Ti2ZnO [No. 63], (110) surface plane, 8.7 Å thick film by vdW-DF3-opt2 (remark: doubtful: it includes the strain energy of another functional's geometry) → surface energy 1.9 J/m2
BaCu2Se2 [Pnma], (001) surface, 10.6 Å film by HSE12s (remark: doubtful: it includes the strain energy of another functional's geometry) → surface energy 0.7 J/m2
Cd2HgSeTe2 [No. 36], (010) surface plane, 7.8 Å thick film by PBEsol → surface energy 0.2 J/m2
L12 VCo3, (111) surface plane, 8.0 Å thick film by r²SCAN (remark: doubtful) → surface energy 2.2 J/m2
CaCuBi [No. 189], (10-10) surface plane, 18.6 Å thick film by HSE06 (remark: doubtful: it includes the strain energy of another functional's geometry) → surface energy 0.7 J/m2
RbLiBr2 [Immm], (100) surface, 8.5 Å film by PBEsol → surface energy 0.2 J/m2
Sc4Rh2Ga [No. 166], (0001) surface plane, 21.8 Å thick film by r²SCAN → surface energy 1.1 J/m2
Sc5Pd4Al [No. 123], (110) surface plane, 7.0 Å thick film by HSE06 (remark: doubtful: it includes the strain energy of another functional's geometry) → surface energy 1.3 J/m2
CeAgAs2 [No. 129], (100) surface plane, 4.0 Å thick film by MACE-MPA-0 (machine-learned potential) → surface energy 0.9 J/m2
SrNbO3 [Pnma], (100) surface, 11.3 Å film by HISS (remark: doubtful: it includes the strain energy of another functional's geometry) → surface energy 1.4 J/m2
SrAl [No. 166], (11-20) surface plane, 11.2 Å thick film by LDA (remark: doubtful: it includes the strain energy of another functional's geometry) → surface energy 0.7 J/m2
MgCu4P2 [No. 136], (001) surface plane, 5.6 Å thick film by PBEsol → surface energy 1.2 J/m2
NaTlO2 [No. 141], (001) surface plane, 9.4 Å thick film by r²SCAN+D3(BJ) → surface energy 1.2 J/m2
MgLa2Y [P4mm], (110) surface, 10.4 Å film by HSE06 (remark: doubtful: it includes the strain energy of another functional's geometry) → surface energy 0.8 J/m2
NaGaAs [C2/m], (001) surface, 7.1 Å film by LAK (remark: doubtful: it includes the strain energy of another functional's geometry) → surface energy 0.3 J/m2
Nb2MoCo [No. 225], (110) surface plane, 6.6 Å thick film by SevenNet-l3i5 (machine-learned potential) → surface energy 1.8 J/m2
BaSnO3 [R-3], (11-20) surface, 5.7 Å film by rigid-ion Morse (force field) → surface energy 1.1 J/m2
L12 AgCu3, (111) surface plane, 6.4 Å thick film by r²SCAN (remark: doubtful: the k-mesh, or the interpolation on it, may be too coarse) → surface energy 1.3 J/m2
TlAuI6 [No. 12], (110) surface plane, 12.9 Å thick film by r²SCAN+SOC (remark: doubtful: it includes the strain energy of another functional's geometry) → surface energy 0.1 J/m2
Ta3MoGa2C2 [P3m1], (11-20) surface, 7.7 Å film by r²SCAN → surface energy 2.6 J/m2
Ni3Ge [No. 139], (100) surface plane, 3.6 Å thick film by PET-OMat-S (machine-learned potential) → surface energy 1.8 J/m2
Ta2WMo6 [C2/m], (100) surface, 12.2 Å film by PBEsol → surface energy 3.4 J/m2
calcium hexafluorotitanate [No. 12], (100) surface plane, 12.3 Å thick film by HSE06 → surface energy 0.3 J/m2
WTiO4 [P21212], (100) surface, 11.6 Å film by r²SCAN → surface energy 1.3 J/m2